needle-like SrHfSe$_3$ | r2SCAN+rVV10 | conduction-band density of states effective mass: 0.65 m₀ | electron effective mass in the lightest direction: 0.25 m₀ | heaviest principal electron mass: 1.44 m₀ | CB to CB+1 separation ΔE at the CBM k-point: 0.27 eV | hole density-of-states effective mass: 0.49 m₀ | minimum eigenvalue of the hole effective-mass tensor: 0.27 m₀
RbAgTe (No. 194) | r2SCAN+rVV10 | conduction-band density of states effective mass: 0.14 m₀ | electron effective mass in the lightest direction: 0.09 m₀ | heaviest principal electron mass: 0.43 m₀ | CB to CB+1 separation ΔE at the CBM k-point: 0.61 eV | hole density-of-states effective mass: 0.92 m₀ | minimum eigenvalue of the hole effective-mass tensor: 0.25 m₀
In$_3$SeS$_2$ (No. 8) | r2SCAN+rVV10 | conduction-band density of states effective mass: 0.16 m₀ | electron effective mass in the lightest direction: 0.14 m₀ | heaviest principal electron mass: 0.19 m₀ | CB to CB+1 separation ΔE at the CBM k-point: 1.02 eV | hole density-of-states effective mass: 0.81 m₀ | minimum eigenvalue of the hole effective-mass tensor: 0.15 m₀
PbNi$_3$O$_6$ (No. 146) | r2SCAN+U | conduction-band density of states effective mass: 2.59 m₀ | smallest splitting between the lowest and next conduction bands near the conduction band minimum: 0.70 eV | electron effective mass in the lightest direction: 0.90 m₀ | heaviest principal electron mass: 1.50 m₀ | CB to CB+1 separation ΔE at the CBM k-point: 0.97 eV | hole density-of-states effective mass: 6.65 m₀
Li$_4$FeSb$_2$ (No. 8) | r2SCAN | conduction-band density of states effective mass: 4.91 m₀ | electron effective mass in the lightest direction: 1.62 m₀ | heaviest principal electron mass: 9.78 m₀ | CB to CB+1 separation ΔE at the CBM k-point: 0.37 eV | hole density-of-states effective mass: 0.65 m₀ | minimum eigenvalue of the hole effective-mass tensor: 0.35 m₀
MgCd(OH)$_4$ (No. 164) | r2SCAN+rVV10 | conduction-band density of states effective mass: 0.42 m₀ | electron effective mass in the lightest direction: 0.36 m₀ | heaviest principal electron mass: 0.60 m₀ | CB to CB+1 separation ΔE at the CBM k-point: 2.63 eV | hole density-of-states effective mass: 8.10 m₀ | minimum eigenvalue of the hole effective-mass tensor: 2.20 m₀
ilmenite-type MnSnO$_3$ (No. 148) | r2SCAN+U | conduction-band density of states effective mass: 0.29 m₀ | smallest splitting between the lowest and next conduction bands near the conduction band minimum: 3.29 eV | electron effective mass in the lightest direction: 0.29 m₀ | heaviest principal electron mass: 0.32 m₀ | CB to CB+1 separation ΔE at the CBM k-point: 3.39 eV | hole density-of-states effective mass: 6.06 m₀
TlLa$_5$Te$_8$ (No. 82) | r2SCAN | conduction-band density of states effective mass: 0.789 m₀ | electron effective mass in the lightest direction: 0.82 m₀ | heaviest principal electron mass: 1.16 m₀ | CB to CB+1 separation ΔE at the CBM k-point: 0.14 eV | hole density-of-states effective mass: 2.019 m₀ | minimum eigenvalue of the hole effective-mass tensor: 0.684 m₀
Li$_2$LaSiN$_3$ (No. 12) | r2SCAN | conduction-band density of states effective mass: 2.02 m₀ | electron effective mass in the lightest direction: 0.36 m₀ | heaviest principal electron mass: 28.81 m₀ | CB to CB+1 separation ΔE at the CBM k-point: 0.70 eV | hole density-of-states effective mass: 1.34 m₀ | minimum eigenvalue of the hole effective-mass tensor: 0.64 m₀
TiSnO3 (P-31m) | r2SCAN+rVV10 | conduction-band density of states effective mass: 6.91 m₀ | electron effective mass in the lightest direction: 2.76 m₀ | heaviest principal electron mass: 2.83 m₀ | CB to CB+1 separation ΔE at the CBM k-point: 0.18 eV | hole density-of-states effective mass: 0.89 m₀ | minimum eigenvalue of the hole effective-mass tensor: 0.44 m₀
RbAg2CuTe2 (C2/m) | r2SCAN+rVV10 | conduction-band density of states effective mass: 0.17 m₀ | electron effective mass in the lightest direction: 0.15 m₀ | heaviest principal electron mass: 0.24 m₀ | CB to CB+1 separation ΔE at the CBM k-point: 0.90 eV | hole density-of-states effective mass: 1.81 m₀ | minimum eigenvalue of the hole effective-mass tensor: 0.17 m₀
TlAlO$_2$ (No. 227) | r2SCAN | conduction-band density of states effective mass: 4.23 m₀ | electron effective mass in the lightest direction: 0.69 m₀ | heaviest principal electron mass: 0.69 m₀ | CB to CB+1 separation ΔE at the CBM k-point: 1.20 eV | hole density-of-states effective mass: 11.17 m₀ | minimum eigenvalue of the hole effective-mass tensor: 2.16 m₀
Ca$_2$RuH$_6$ (No. 225) | r2SCAN | conduction-band density of states effective mass: 1.46 m₀ | electron effective mass in the lightest direction: 0.72 m₀ | heaviest principal electron mass: 0.72 m₀ | CB to CB+1 separation ΔE at the CBM k-point: 1.35 eV | hole density-of-states effective mass: 36.91 m₀ | minimum eigenvalue of the hole effective-mass tensor: 12.13 m₀
NiAl$_2$O$_4$ (No. 74) | r2SCAN+U | conduction-band density of states effective mass: 4.54 m₀ | smallest splitting between the lowest and next conduction bands near the conduction band minimum: 0.04 eV | electron effective mass in the lightest direction: 2.95 m₀ | heaviest principal electron mass: 11.9 m₀ | CB to CB+1 separation ΔE at the CBM k-point: 0.17 eV | hole density-of-states effective mass: 4.13 m₀
NaZnP (P4/nmm) | r2SCAN | conduction-band density of states effective mass: 0.50 m₀ | electron effective mass in the lightest direction: 0.19 m₀ | heaviest principal electron mass: 4.49 m₀ | CB to CB+1 separation ΔE at the CBM k-point: 0.48 eV | hole density-of-states effective mass: 2.06 m₀ | minimum eigenvalue of the hole effective-mass tensor: 0.32 m₀
CdInGaTe$_4$ (No. 82) | r2SCAN+rVV10 | conduction-band density of states effective mass: 0.14 m₀ | electron effective mass in the lightest direction: 0.14 m₀ | heaviest principal electron mass: 0.17 m₀ | CB to CB+1 separation ΔE at the CBM k-point: 1.25 eV | hole density-of-states effective mass: 1.29 m₀ | minimum eigenvalue of the hole effective-mass tensor: 0.42 m₀
BiI$_2$Cl (No. 71) | r2SCAN+rVV10 | conduction-band density of states effective mass: 1.24 m₀ | electron effective mass in the lightest direction: 0.09 m₀ | heaviest principal electron mass: 24.88 m₀ | CB to CB+1 separation ΔE at the CBM k-point: 1.90 eV | hole density-of-states effective mass: 2.51 m₀ | minimum eigenvalue of the hole effective-mass tensor: 1.06 m₀
BiSbBr2 (C2/m) | r2SCAN+rVV10 | conduction-band density of states effective mass: 0.78 m₀ | electron effective mass in the lightest direction: 0.17 m₀ | heaviest principal electron mass: 2.71 m₀ | CB to CB+1 separation ΔE at the CBM k-point: 0.43 eV | hole density-of-states effective mass: 0.44 m₀ | minimum eigenvalue of the hole effective-mass tensor: 0.29 m₀
PbHfS$_3$ (No. 62) | r2SCAN+rVV10 | conduction-band density of states effective mass: 1.62 m₀ | electron effective mass in the lightest direction: 0.28 m₀ | heaviest principal electron mass: 8.17 m₀ | CB to CB+1 separation ΔE at the CBM k-point: 0.07 eV | hole density-of-states effective mass: 1.49 m₀ | minimum eigenvalue of the hole effective-mass tensor: 0.74 m₀
In$_2$SiS$_4$ (No. 23) | r2SCAN+rVV10 | conduction-band density of states effective mass: 2.31 m₀ | electron effective mass in the lightest direction: 0.56 m₀ | heaviest principal electron mass: 1.25 m₀ | CB to CB+1 separation ΔE at the CBM k-point: 1.31 eV | hole density-of-states effective mass: 2.21 m₀ | minimum eigenvalue of the hole effective-mass tensor: 1.08 m₀
LiZnN (No. 216) | r2SCAN | conduction-band density of states effective mass: 0.15 m₀ | electron effective mass in the lightest direction: 0.16 m₀ | heaviest principal electron mass: 0.16 m₀ | hole density-of-states effective mass: 2.61 m₀ | minimum eigenvalue of the hole effective-mass tensor: 0.87 m₀ | m$_h$* along the heaviest direction: 0.87 m₀
MnGe$_3$Te$_4$ (No. 6) | r2SCAN+rVV10 | conduction-band density of states effective mass: 0.28 m₀ | electron effective mass in the lightest direction: 0.16 m₀ | heaviest principal electron mass: 0.36 m₀ | CB to CB+1 separation ΔE at the CBM k-point: 0.38 eV | hole density-of-states effective mass: 0.42 m₀ | minimum eigenvalue of the hole effective-mass tensor: 0.14 m₀
Sr$_6$Si$_2$NH (No. 87) | r2SCAN | conduction-band density of states effective mass: 0.53 m₀ | electron effective mass in the lightest direction: 0.21 m₀ | heaviest principal electron mass: 0.40 m₀ | CB to CB+1 separation ΔE at the CBM k-point: 0.01 eV | hole density-of-states effective mass: 1.11 m₀ | minimum eigenvalue of the hole effective-mass tensor: 0.28 m₀
NaScAs$_2$O$_7$ (No. 5) | r2SCAN | conduction-band density of states effective mass: 0.57 m₀ | electron effective mass in the lightest direction: 0.46 m₀ | heaviest principal electron mass: 0.75 m₀ | CB to CB+1 separation ΔE at the CBM k-point: 1.20 eV | hole density-of-states effective mass: 6.24 m₀ | minimum eigenvalue of the hole effective-mass tensor: 3.18 m₀
CdZnSi$_2$O$_6$ (No. 15) | r2SCAN | conduction-band density of states effective mass: 0.41 m₀ | electron effective mass in the lightest direction: 0.36 m₀ | heaviest principal electron mass: 0.46 m₀ | CB to CB+1 separation ΔE at the CBM k-point: 2.66 eV | hole density-of-states effective mass: 4.74 m₀ | minimum eigenvalue of the hole effective-mass tensor: 1.72 m₀
Li$_5$SbSe (No. 123) | r2SCAN | conduction-band density of states effective mass: 0.42 m₀ | electron effective mass in the lightest direction: 0.43 m₀ | heaviest principal electron mass: 0.45 m₀ | CB to CB+1 separation ΔE at the CBM k-point: 0.56 eV | hole density-of-states effective mass: 1.27 m₀ | minimum eigenvalue of the hole effective-mass tensor: 0.24 m₀
TlOBr (No. 166) | r2SCAN+rVV10 | conduction-band density of states effective mass: 0.15 m₀ | electron effective mass in the lightest direction: 0.142 m₀ | heaviest principal electron mass: 0.169 m₀ | CB to CB+1 separation ΔE at the CBM k-point: 2.20 eV | hole density-of-states effective mass: 6.62 m₀ | minimum eigenvalue of the hole effective-mass tensor: 2.216 m₀
Th$_2$ZrN$_3$Br$_3$ (No. 59) | r2SCAN+rVV10 | conduction-band density of states effective mass: 0.64 m₀ | electron effective mass in the lightest direction: 0.27 m₀ | CB to CB+1 separation ΔE at the CBM k-point: 1.55 eV | hole density-of-states effective mass: 4.34 m₀ | minimum eigenvalue of the hole effective-mass tensor: 0.76 m₀ | energy separation to the next band at the valence band maximum: 0.01 eV
CrSBr (No. 59) | r2SCAN | conduction-band density of states effective mass: 3.63 m₀ | electron effective mass in the lightest direction: 0.25 m₀ | heaviest principal electron mass: 28.52 m₀ | CB to CB+1 separation ΔE at the CBM k-point: 0.00 eV | hole density-of-states effective mass: 1.00 m₀ | minimum eigenvalue of the hole effective-mass tensor: 0.49 m₀
BaThBr$_6$ (No. 51) | r2SCAN+rVV10 | conduction-band density of states effective mass: 8.08 m₀ | electron effective mass in the lightest direction: 11.49 m₀ | heaviest principal electron mass: 17.52 m₀ | CB to CB+1 separation ΔE at the CBM k-point: 0.12 eV | hole density-of-states effective mass: 4.21 m₀ | minimum eigenvalue of the hole effective-mass tensor: 2.19 m₀
cubic BaSnO$_3$ | r2SCAN | conduction-band density of states effective mass: 0.20 m₀ | electron effective mass in the lightest direction: 0.20 m₀ | heaviest principal electron mass: 0.20 m₀ | CB to CB+1 separation ΔE at the CBM k-point: 3.98 eV | hole density-of-states effective mass: 6.43 m₀ | minimum eigenvalue of the hole effective-mass tensor: 1.94 m₀ [measured: BaSnO3 (cubic perovskite, Pm-3m): electron mass 0.19 m_e (film, 1.6e+19 carriers per cm³, at or below this carrier density)]
Li4CuCl5 (R3m) | r2SCAN+rVV10 | conduction-band density of states effective mass: 0.67 m₀ | electron effective mass in the lightest direction: 0.39 m₀ | heaviest principal electron mass: 4.03 m₀ | CB to CB+1 separation ΔE at the CBM k-point: 1.54 eV | hole density-of-states effective mass: 4.20 m₀ | minimum eigenvalue of the hole effective-mass tensor: 1.63 m₀